First-principles data

OsCrSr2O6 (R-3), transition: Curie; r2SCAN linear response; Weiss constant θ from linear-response Jij -878 K; linear-response magnon bandwidth W 167 meV